Simulation summary

Formula; System; Theory; Remark; Result
low-density non-crystalline InGaZnO₄ (mass density 4.75 g/cm³); "O atom (bonded to 2 Ga and 1 Zn; 3.04 Å from the defect) at an O vacancy (charge 0; the missing O was bonded to 1 In, 1 Ga and 1 Zn; nearest metals Ga at 1.5 Å, In at 1.9 Å, Zn at 2.2 Å, Ga at 3.3 Å and Ga at 3.4 Å)"; r²SCAN; "such values missed their lab check; a learned potential made the glass"; "¹⁷O C_Q 5.44 MHz; EFG tensor asymmetry 0.77"
a-InGaZnO (In:Ga:Zn = 4:1:1); "O atom (bonded to 3 In and 1 Zn; 3.08 Å from the defect) at an O vacancy (charge 0; the missing O was bonded to 4 In; nearest metals In at 1.6 Å, In at 2.0 Å, In at 2.2 Å, In at 2.6 Å and Ga at 3.7 Å)"; LAK on r2SCAN geometries; "such values missed their lab check; a learned potential made the glass; it may ionize in a larger cell"; ¹⁷O C_Q 2.82 MHz
a-InGaZnO (In:Ga:Zn = 1:1:4); O atom (bonded to 4 Zn at 1.93 to 2.25 Å), defect-free, quenched sample 1; HSE06 on r2SCAN geometries; "such values missed their lab check; a learned potential made the glass"; ¹⁷O C_Q 2.15 MHz
a-InGaZnO (In:Ga:Zn = 3:1:2); O atom (bonded to 2 In and 1 Ga at 1.83 to 2.14 Å), defect-free, quenched sample 5; HSE06 on r2SCAN geometries; "such values missed their lab check; a learned potential made the glass"; ¹⁷O C_Q 5.01 MHz
amorphous oxide of In and Ga in the atomic ratio 3:1; O atom (bonded to 3 In at 2.14 to 2.18 Å), defect-free, quenched sample 2; r²SCAN; "such values missed their lab check; a learned potential made the glass; the sign means little, as η is near 1"; "¹⁷O C_Q -3.68 MHz; EFG tensor asymmetry 0.91"
a-InGaZnO (In:Ga:Zn = 1:3:2); "O atom (bonded to 1 In, 1 Ga and 2 Zn; 3.08 Å from the defect) at interstitial H (charge -1; as a hydroxyl; nearest metals Zn at 2.3 Å, Ga at 2.4 Å, Ga at 2.4 Å, In at 2.8 Å and In at 3.2 Å)"; r²SCAN; "such values missed their lab check; a learned potential made the glass; metals trap two of the electrons, and in HSE06 such forms are almost never as stable as charge +1; includes a lasting rearrangement of the glass"; "¹⁷O C_Q 3.29 MHz; EFG tensor asymmetry 0.51"
amorphous oxide of Ga and Zn in the atomic ratio 1:5; O atom (bonded to 4 Zn at 1.96 to 2.10 Å), defect-free, quenched sample 2; HSE06 on r2SCAN geometries; "such values missed their lab check; a learned potential made the glass"; ¹⁷O C_Q 5.36 MHz
a-InGaZnO (In:Ga:Zn = 4:2:3); "O atom (bonded to 2 In and 2 Zn; 2.88 Å from the defect) at an O vacancy (charge 0; the missing O was bonded to 3 In and 1 Zn; nearest metals In at 1.9 Å, In at 2.2 Å, Zn at 2.3 Å, In at 2.3 Å and Zn at 3.2 Å)"; LAK on r2SCAN geometries; "such values missed their lab check; a learned potential made the glass; it may ionize in a larger cell"; ¹⁷O C_Q 2.22 MHz
amorphous In-Ga-Zn oxide (In:Ga:Zn = 1:1:2); O atom (bonded to 2 Ga and 1 Zn at 1.84 to 2.00 Å) (the higher in coupling of 2 such), defect-free, quenched sample 5; r²SCAN; "such values missed their lab check; a learned potential made the glass"; "¹⁷O C_Q 5.60 MHz; EFG tensor asymmetry 0.55"
amorphous In-Zn oxide (In:Zn = 1:1); "O atom (bonded to 3 In and 2 Zn; 3.25 Å from the defect) at an O vacancy (charge 0; the missing O was bonded to 4 In; nearest metals In at 1.7 Å, In at 2.2 Å, In at 2.3 Å, In at 2.6 Å and Zn at 3.1 Å)"; r²SCAN; "such values missed their lab check; a learned potential made the glass; includes a lasting rearrangement of the glass; the sign means little, as η is near 1"; "¹⁷O C_Q 1.06 MHz; EFG tensor asymmetry 0.96"
a-InGaZnO (In:Ga:Zn = 10:1:1); "O atom (bonded to 2 In and 2 Zn; 3.31 Å from the defect) at an O vacancy (charge +2; the missing O was bonded to 2 In and 1 Zn; nearest metals In at 2.1 Å, Zn at 2.2 Å, In at 2.6 Å, In at 3.3 Å and In at 3.4 Å)"; LAK on r2SCAN geometries; "such values missed their lab check; a learned potential made the glass"; ¹⁷O C_Q 1.54 MHz
a-InGaZnO (In:Ga:Zn = 2:1:1); O atom (bonded to 2 In, 1 Ga and 1 Zn at 1.94 to 2.32 Å), defect-free, quenched sample 1; r2SCAN with semicore states; "such values missed their lab check; a learned potential made the glass"; ¹⁷O C_Q 2.36 MHz
a-InGaZnO (In:Ga:Zn = 1:3:6); "O atom (bonded to 1 Ga and 3 Zn; 3.10 Å from the defect) at an O vacancy (charge +2; the missing O was bonded to 1 In and 2 Zn; nearest metals In at 2.3 Å, Zn at 2.6 Å, Zn at 2.9 Å, Zn at 2.9 Å and Zn at 3.1 Å)"; r²SCAN; "such values missed their lab check; a learned potential made the glass"; "¹⁷O C_Q 0.59 MHz; EFG tensor asymmetry 0.58"
amorphous oxide of In and Zn in the atomic ratio 5:1; O atom (bonded to 2 In and 2 Zn at 1.98 to 2.18 Å), defect-free, quenched sample 1; r2SCAN with semicore states; "such values missed their lab check; a learned potential made the glass; the sign means little, as η is near 1"; ¹⁷O C_Q -2.09 MHz
amorphous In-Zn oxide (In:Zn = 1:3); O atom (bonded to 4 Zn at 1.91 to 2.08 Å), defect-free, quenched sample 3; LAK on r2SCAN geometries; "such values missed their lab check; a learned potential made the glass"; ¹⁷O C_Q -1.77 MHz
amorphous oxide of In and Zn in the atomic ratio 2:1; "O atom (bonded to 4 In; 3.74 Å from the defect) at an O vacancy (charge +2; the missing O was bonded to 3 In and 1 Zn; nearest metals Zn at 1.9 Å, In at 2.3 Å, In at 2.6 Å, In at 2.7 Å and In at 3.2 Å)"; HSE06 on r2SCAN geometries; "such values missed their lab check; a learned potential made the glass; the sign means little, as η is near 1"; ¹⁷O C_Q -3.33 MHz